First-principles data

1. Cs₂Cd₂SPo₂ [C2/m]: PET-MAD-S 1.6 (machine-learned potential) bulk modulus B0 17 GPa
2. PtPd [P6̄m2], (112̄0) slab, slab thickness = 4.1 Å: r2SCAN+SOC vacuum work function 4.95 eV
3. Sr₄Ti₄O₁₁ [Pmm2], point defect P_O (site 1 of 5), site fraction 1/22: PBEsol density of states N(E) averaged over approximately EF ± 0.4 eV 0.337 states/eV per atom, spin polarisation in the vicinity of the Fermi level 16.63 %, net spin magnetization integrated over the cell 1.428 μB, maximum atom-resolved spin moment 0.192 μB
4. LaIrGe [P63/mmc], neutral Ir-on-Ge antisite, 24-atom cell, from the pure elements: MACE-MPA-0 (machine-learned potential) E_f 0.66 eV
5. Ce₂S₃O [Pn3̄m]: r2SCAN computed energy band gap 1.02 eV
6. Hf₂CoN₂ [I4/mmm], (001) slab, slab thickness = 17.4 Å: rMS-RPBEl (remark: doubtful: the cells may be in different spin or electronic states, so their differences needn't come from the stated change) vacuum work function 2.36 eV
7. HfNiGe [P6₃mc], (101̄0) slab, slab thickness = 10.5 Å: PBEsol vacuum work function 4.92 eV
8. Cd₅Zn₃Se₆Te₂ [R3m], point defect In_Zn (site 1 of 3), site fraction 1/9: HSE06 (remark: doubtful: it includes the strain energy of another functional's geometry) substitution energy E_sub 1.01 eV
9. Co3CuNi [Cm]: LDA net magnetic moment μ 1.15 μ_B/atom
10. LaPd₈In₂ [P1̄]: N12 computed energy band gap 0.00 eV
11. Ag₂In₂S₃Se [C2], point defect Cd_In, site fraction 1/12: r2SCAN a-axis lattice constant 12.92 Å, unit cell dimension b 5.895 Å, lattice constant c 5.999 Å, ⟨dNN⟩ (dopant site, 4-fold coordination) 2.558 Å, change in cell volume per atom -0.250 %
12. W₂B [I4/mcm], point defect Ir_W, site fraction 1/16: OFR2 density of states N(E) averaged over approximately EF ± 0.4 eV 0.492 states/eV per atom
13. Y₆As₂PTe₃ [P1̄], point defect Cl_Te (site 2 of 2), site fraction 1/9: r2SCAN+SOC density of states N(E) averaged over approximately EF ± 0.4 eV 0.353 states/eV per atom
14. Li₃UO₄ [I4/mmm]: PBEsol net magnetic moment μ 0.12 μ_B/atom
15. HfAuAg [I4mm]: r2SCAN a-axis lattice constant 3.535 Å, lattice constant c 8.797 Å
16. CuAl₁₁ [C2/m], (100) slab, slab thickness = 21.7 Å: r2SCAN nearest-neighbor distance averaged over all atoms 2.715 Å, slab thickness d between the centres of the outermost atoms 20.49 Å, shortest interatomic distance 2.590 Å